DFT results

## polar orthorhombic HfO2 [Pca2_1, orthorhombic], complex of N incorporated on the O sublattice and a missing O atom (N_O–v_O), charge 0, spin 1/2, on the O site with 3 Hf at a mean 2.10 Å and the O site with 4 Hf at a mean 2.18 Å, about C1 symmetry, nucleus: O with 4 Hf at 2.13 to 2.29 Å, 2.13 Å from the atom with the most spin
PBEsol on HSE06 geometries results
remark: the electron may be partly the host's own
¹⁷O Fermi contact term: -13.8 MHz
anisotropic ¹⁷O hyperfine coupling constant b (A∥ = a + 2b): -2.00 MHz
quadrupolar coupling constant χ of oxygen-17: -1.11 MHz
Voronoi spin population of the atom: 0.015 electrons

## α-quartz SiO2 [P3_221, trigonal], complex of P incorporated on the Si sublattice and an interstitial F atom (P_Si–F_i), charge +1, spin 1/2, about C1 symmetry, nucleus: O with 2 Si at 1.60 to 1.63 Å, 2.41 Å from the atom with the most spin
r2SCAN on HSE06 geometries results
remark: HSE06, which gave the structure, may spread the hole too far; in a test radical the isotropic part was over 25% off the all-electron value
¹⁷O Fermi contact term: -6.89 MHz
anisotropic ¹⁷O hyperfine coupling constant b (A∥ = a + 2b): -4.38 MHz